{"compound": "Nb4TaC4", "space_group": "I4/m, #87", "method": "DFT-PBEsol", "ΔEf [eV/atom]": -0.67}
{"compound": "BaPt", "space_group": "P63/mmc", "method": "PET-OMat-S (machine-learned potential)", "ΔEf [eV/atom]": -0.74}